Simulation summary

r2SCAN + spin-orbit coupling gives holes in YMoN3 (space group P21/m) a thermoelectric power at 900 K and a carrier density of 1e+18 cm⁻³ of 773 μV/K, a thermoelectric power at 900 K and a carrier density of 1e+19 cm⁻³ of 576 μV/K, a thermoelectric power at 900 K and a carrier density of 1e+20 cm⁻³ of 378 μV/K and a thermoelectric power at 900 K and a carrier density of 1e+21 cm⁻³ of 188 μV/K.
DFT-r2SCAN predicts that Sr-åkermanite (Sr2MgSi2O7) (space group P-42_1m) (temperature: 300 K) has a median mean free path Λ of thermal energy carriers of 30 nm, a median group velocity vg of the heat carriers of 3.2 km/s and a median τ of heat-carrying phonons of 8.0 ps.
DFT-r2SCAN gives α-cristobalite GeO2 (space group P41212) (at 600 K) a lattice thermal conductivity κL of an individual 100 nm crystallite along the a axis of 2.1 W m⁻¹ K⁻¹, a b-axis κph within one 100 nm crystallite of 2.1 W m⁻¹ K⁻¹ and a single-grain lattice thermal conductivity κl (c axis, 100 nm grain) of 3.2 W m⁻¹ K⁻¹.
DFT-r2SCAN predicts that monoclinic GaAl2As3 (space group Cc) (temperature: 600 K) has a median mean free path Λ of thermal energy carriers of 190 nm, a median group velocity vg of the heat carriers of 3.0 km/s and a median τ of heat-carrying phonons of 56 ps.